compound  space group  method  result
ThCoBN  P4/nmm  r²SCAN  resistivity times mean free path along worst axis 15.6 ×10⁻¹⁶ Ω m²
TiVCr  Cmcm  r²SCAN  net moment 0.0 μB/atom
La₃PtIn  P2₁/m  r²SCAN  magnetisation 0.020 T; spin polarisation at Fermi level 0.0 %
Ba₂Ca₂Ni₃C₅  C2/m  r²SCAN  states at the Fermi level 0.16 per eV per atom
Co₂FeSi  P4/mmm  r²SCAN  nearest neighbours (Co–Fe) 2.43 Å; nearest neighbours (Co–Si) 2.43 Å
LaIr₂Al₃  P6/mmm  r²SCAN  absorption of a small sphere in water (400 to 700 nm) 21 μm²/μm³; absorption of a small sphere in water (700 to 1350 nm) 6.3 μm²/μm³
Sc₄CNSe₂  P2/m  r²SCAN  elastic constant (C44) 94.5 GPa; elastic constant (C55) 93.8 GPa; elastic constant (C66) 87.1 GPa; elastic constant (C15) -8.1 GPa; elastic constant (C25) 7.8 GPa; elastic constant (C35) 0.2 GPa
CsPuH₂Cl₈  P1̄  r2SCAN+rVV10  net moment 0.0 μB/atom